First-principles data

r²SCAN+rVV10 predicts that Ni<sub>3</sub>GeTe<sub>2</sub>(0001) surface in No. 194 (spin-paired calculation) has an E<sub>surf</sub> of 0.24 J m⁻².